According to DFT (PBEsol), Ni substituting for Zn (next to 4 Au and 4 Rh) in Rh3AuZn4 in Pmmm (1 in 16) has a mean density of states in a window of roughly ±0.4 eV centred on EF of 0.505 states/eV per atom.
At the r2SCAN+rVV10 level, a Ta_Nb center in ZrNbMn2 in No. 225 (1 in 8) (remark: doubtful) shows a net spin magnetisation per cell of 4.298 μB.
At the r2SCAN+SOC level, the (100) surface of Ti2Se in C2/m (20.6 Å film) (remark: doubtful: it includes the strain energy of another functional's geometry) shows a specific surface energy of 1.01 J/m^2.
At the r2SCAN+rVV10 level, a Nb_Sc center in 2H-ScCuO2 in No. 194 (1 in 8) shows a ΔE_sub of 4.55 eV.
At the r2SCAN+D3(BJ)-ATM level, a Ge_Si center in Pd4Si in No. 43 (25% Ge) shows a mean density of states in a window of roughly ±0.4 eV centred on EF of 0.428 states/eV per atom.
According to r2SCAN-L, SrIn2I4 in No. 12 has an electron effective mass of 0.79 m_0.
At the DFT (PBEsol) level, Sc2Ge in No. 129 shows a mean density of states in a window of roughly ±0.4 eV centred on EF of 0.921 states/eV per atom.
At the HSE06 hybrid DFT level, Zr substituting for Ta in Au3TaSe4 in P-43m (1 in 4) shows a theoretical largest energy gap near the Fermi level of 1.214 eV and a theoretical energy gap between occupied and unoccupied states of 0.000 eV.